r²SCAN on HSE06 geometries predicts that a N dopant on an O site in cubic Y₂O₃ (charge +3, spin 1, about C1 symmetry, nucleus: Y with 5 O at 2.12 to 2.28 Å and 1 N at 2.68 Å, 2.68 Å from the atom with the most spin) (remark: this charge is never the stable one; the isotropic part lacks core polarization) has a ⁸⁹Y Fermi contact coupling a_iso of -1.72 MHz and an anisotropic ⁸⁹Y hyperfine parameter b (A∥ = a + 2b) of -1.18 MHz.